DFT results

Within DFT (PBEsol), In$_3$Na$_2$Br$_4$Cl [C2/m, no. 12] is found to have a theoretical band gap E$_g$ of 1.6 eV.